With GGA-PBEsol, we obtain for arsenic incorporated on the oxygen sublattice in rutile tin dioxide (charge state +3, As relaxed off-center, resembling an interstitial–vacancy pair) a distance from As to O (the 2 nearest O among the neighbors of As and of its starting site) of 1.85 Å, a stretching force constant between As and O (the 2 nearest O among the neighbors of As and of its starting site) of 12.2 eV/Å², a distance from As to Sn (the nearest Sn among the neighbors of As and of its starting site) of 2.49 Å, a stretching force constant between As and Sn (the nearest Sn among the neighbors of As and of its starting site) of 13.4 eV/Å², a distance from As to O (the 3rd nearest O among the neighbors of As and of its starting site) of 2.52 Å and a stretching force constant between As and O (the 3rd nearest O among the neighbors of As and of its starting site) of -1.0 eV/Å².